PBEsol on r2SCAN geometries predicts that an extra Ga atom in silicon-rich hydrogenated amorphous silicon nitride (SiN:H) with 13% H (charge +1, Fermi level at mid-gap, mean over cells' lowest sites) (remark: not checked against measurements; the glass is a bond-switching model) has a solution energy referenced to bulk Ga of 1.22 eV and a dissolution energy with respect to a free Ga atom of -1.84 eV.
r2SCAN molecular dynamics gives one impact of a neutral 50 eV Ar atom on α-cristobalite SiO2(101) with 4.9 F per nm² (incident along the normal, aimed at a point 0.1 Å from the highest Si atom, on a line that passes 0.72 Å from F 1.3 Å above the top and 0.10 Å from Si 0.1 Å below the top, slab at 0 K, depths below the host's highest atom, negative above it) (remark: one trajectory, not a mean) a change in potential energy ΔU at t = 0.8 fs of -0.01 eV, a change in potential energy ΔU at t = 5 fs of 0.13 eV, a change in potential energy ΔU at t = 9.2 fs of 1.80 eV, a change in potential energy ΔU at t = 13.5 fs of 10.18 eV, a change in potential energy ΔU at t = 16.1 fs of 14.28 eV and a change in potential energy ΔU at t = 19.2 fs of 9.89 eV.
r2SCAN molecular dynamics predicts that one impact of a neutral 50 eV Ar atom on clean Si0.5Ge0.5(100)-p(2×2) surface with buckled dimers (normal incidence, aimed at a point 0.1 Å from the middle of the widest gap between the top atoms, trajectory passing 0.51 Å from a Ge atom 2.9 Å below the top and 1.52 Å from a Ge atom 4.3 Å below the top, slab at 0 K, depth measured down from the host's highest atom, negative above it) (remark: the slab is thin for this impact; one trajectory, not a mean) has a depth coordinate of the projectile at time 0.8 fs of -2.12 angstrom, a depth coordinate of the projectile at time 5 fs of -1.47 angstrom, a depth coordinate of the projectile at time 9.2 fs of -0.82 angstrom, a depth coordinate of the projectile at time 13.4 fs of -0.17 angstrom, a depth coordinate of the projectile at time 17.7 fs of 0.48 angstrom and a depth coordinate of the projectile at time 22.2 fs of 1.12 angstrom.
ωB97M-V/SMD//B3LYP-D4 with no outer waters predicts that the monoanion [WCl(OH)4(H2O)]⁻ in water solution (octahedral coordination, spin triplet) has a bond order between tungsten and chlorine from Wiberg analysis of 0.47, a lowest W–OH Wiberg bond index of 0.59, a max. WBI(W–OH) of 0.82 and a Wiberg bond order between W and coordinated water of 0.24.